Simulation summary

the SnS-type GeS monolayer (at -2% strain along the zigzag axis with the other axis held, relaxed from a polar start) was studied in r²SCAN+rVV10 (remark: not checked against measurements), where its 2D normal stress along the armchair axis (tension positive, compression negative) equals -0.41 N/m and its σ_zigzag (2D, tension positive) equals -1.17 N/m.